First-principles data

Cl2 O2 Se1 (#43), P = 2 GPa by HSE06+D3 → mean electron mass 0.67 electron masses
barium silver palladium antimonide (Ba2Ag2Pd2Sb3) (#119) by PBEsol → bulk modulus 62 GPa